Computed values

Q: What does HSE give for Ca2O8Sn3 (C2/m)?
A: The theoretical Eg is 4.32 eV.

Task: estimate the r²SCAN result for Ta2TeS3 (Imm2).
Answer: theoretical Eg 0.00 eV

Task: estimate the r²SCAN result for TaFeGe (P-62m).
Answer: theoretical Eg 0.00 eV

Task: estimate the GW (G0W0 from HSE06) result for AgAlSe4Sn (I-4) (start: HSE06).
Answer: theoretical Eg 2.59 eV
In experiments on AgAlSe4Sn (tetragonal), the band gap is 1.85 eV.

Task: estimate the HSE result for pirquitasite (Ag2S4SnZn) (I-4).
Answer: theoretical Eg 1.69 eV

Q: What does HSE give for Gd2O7Si2 (P2_1/c)?
A: The theoretical Eg is 6.43 eV.

Task: estimate the r²SCAN result for MnCo6Al5 (P-3m1).
Answer: theoretical Eg 0.00 eV

Q: What does G0W0 with spin-orbit coupling give for PdRb2Se2 (Immm)?
A: The theoretical Eg is 2.15 eV.